Calculated properties

We ran HISS on Cu2ZnSnS4 in I-42m and found that its computed band gap is 1.65 eV.

We ran HSE06 on Gd3RbNa2S6 in C2/m and found that its formation energy is -1.98 eV/atom.

We ran PBEsol on HgMg$_5$S$_3$Se$_3$ in P3m1 and found that its volume is 24.8 Å³/atom.

When HfN$_4$Y$_3$ in Cmmm is calculated with HSE06 (remark: doubtful: it includes the strain energy of another functional's geometry), the formation energy is -1.85 eV/atom.

When BeCd2Se3 in P3m1 is calculated with r2SCAN, the formation energy is -0.71 eV/atom.

We ran OFR2 on Ag$_3$Mg$_2$Sc$_2$ in R-3m (on the lattice of Mg2Sc2Pt3) and found that its density of states within about 0.2 eV of the Fermi level is 0.517 states/eV per atom.

When Ru$_3$Ti$_2$Y in P4/mmm is calculated with LDA, the computed band gap is 0.00 eV.

When K$_2$MgS$_4$Zr in P2/m is calculated with Hartree-Fock, the computed band gap is 8.48 eV.

We ran r2SCAN on LaNaO$_6$Sn$_2$ in R3 (remark: doubtful) and found that its electron effective mass is 0.40 m_e.

When BaIn$_2$P$_2$ in P6$_3$/mmc is calculated with PBEsol, the elastic constant C44 is 32.36 GPa, the Poisson's ratio (Hill average) is 0.243, the longitudinal speed of sound in a polycrystal is 4.314 km/s, the transverse speed of sound in a polycrystal is 2.515 km/s and the elastic Debye temperature is 276.1 K.

We ran r2SCAN on Ag$_2$Ca$_4$CoCuN$_2$ in I4/mmm and found that its volume is 18.5 Å³/atom.

We ran vdW-DF3-opt1 on Cu2ScAlSe4 in I-42m (+1.5% biaxial strain in the (001) plane) and found that its volume is 22.7 Å³/atom.

When MoTaWZr in Pm is calculated with r2SCAN, the electron-phonon coupling constant λ is 0.737 and the electrons' mean free path at 300 K is 4.081 nm.

When Br$_2$Cl$_6$I$_3$Sb in P-1 (at 6 GPa) is calculated with HSE06+D3(BJ), the computed smallest direct gap is 1.948 eV.

We ran SOGGA on CdGeSiSrZn in C2 and found that its volume is 20.7 Å³/atom.

When Ge$_2$HfTi$_3$ in I4mm is calculated with PET-OMAD-S (machine-learned potential), the bulk modulus is 124 GPa.

We ran HSE06 on HfSnS4 in Cmmm (remark: doubtful: it includes the strain energy of another functional's geometry) and found that its formation energy is -0.92 eV/atom.

We ran GAM on NaOSY in R-3m and found that its hole mass (harmonic mean over directions) is 3.112 m_e.

When ZrCu2Sn2 in I4/mmm is calculated with HSE06 (remark: without LO-TO splitting), the highest zone-center phonon is 227 cm-1.

We ran r²SCAN+rVV10 on S$_4$Se$_2$TiV$_2$ in P-3m1 (on the lattice of TiSn2S4Se2) and found that its magnetic moment is 0.23 μB/atom.

We ran PBEsol on In$_4$Sr in I4/mmm and found that its formation energy is -0.30 eV/atom.

We ran CHGNet 0.3.0+D3(BJ) (machine-learned potential) on CdMgS$_2$ in P3m1 and found that its lowest optical phonon at the zone centre (negative if imaginary) is 36.57 cm⁻¹.

We ran PBEsol on Hf$_2$N$_2$Sc in Immm (on the lattice of ScTi2N2) and found that its density of states within about 0.2 eV of the Fermi level is 0.505 states/eV per atom, its Drude plasma energy (mean over directions) is 4.454 eV and its resistivity times mean free path, ρλ (mean over directions) is 12.41 10⁻¹⁶ Ω m².

When AlAsPTl in P3m1 (on the lattice of InAlPAs) is calculated with r2SCAN, the mean distance to the nearest neighbour is 2.446 Å and the mean distance from the Tl site to its 4 nearest neighbours is 2.585 Å.